DFT results

W<sub>6</sub>CdSiSe<sub>6</sub> (No. 174) by PET-OMat-S (machine-learned potential) -> softest optical mode frequency at q = 0 (negative if unstable) -69.92 cm-1
WSiC<sub>2</sub> (No. 156) by PBEsol -> softest optical mode frequency at q = 0 (negative if unstable) 57.74 cm-1
WMo<sub>3</sub>Se<sub>2</sub>Te<sub>6</sub> (No. 156) by rVV10 -> mean atomic volume 25.2 Å³ per atom
Ge<sub>4</sub>SSe<sub>3</sub> (No. 123) by LDA (remark: without LO-TO splitting) -> highest Γ-point phonon frequency 199 cm-1
In3Al2NSb4 (R3m), on the lattice of In3Al2NAs4 by PBEsol -> calculated energy gap 0.00 eV
TaNbO<sub>5</sub> (No. 6), uniaxial [001] strain of +1% by PBEsol -> m<sub>h</sub>* (harmonic average over directions) 1.876 m₀
ScP<sub>2</sub>S<sub>4</sub>I (No. 123) by r²SCAN -> DOS within ~0.2 eV of E<sub>F</sub> 0.269 states/eV per atom
orthorhombic SiS2 (Ibam), +2.4% biaxial strain in the (001) plane, other dimensions held by PBE+D3(BJ) -> softest optical mode frequency at q = 0 (negative if unstable) 70.51 cm-1, average high-frequency dielectric constant 4.033, directionally averaged long-wavelength refractive index 2.008
GeSiO<sub>4</sub> (No. 14) by PBEsol -> m<sub>h</sub>* (harmonic average over directions) 1.270 m₀
VNbO4 (Cmmm), +1% biaxial strain in the (001) plane, other dimensions held by PBE -> DOS within ~0.2 eV of E<sub>F</sub> 0.555 states/eV per atom, electron spin polarization in an energy window around E<sub>F</sub> 84.25 %, maximum site-projected spin moment 1.604 Bohr magnetons, strain energy per atom 2.960 meV per atom, ⟨σ<sub>∥</sub>⟩ (tension positive) 4.378 GPa
Hg<sub>2</sub>Zn<sub>2</sub>Se<sub>3</sub>Te (No. 6) by vdW-DF -> formation energy -0.44 eV atom⁻¹
Li<sub>2</sub>TaSbO<sub>6</sub> (No. 146), at p = 9 GPa by PBEsol -> calculated direct gap E<sub>g</sub>,dir 3.709 eV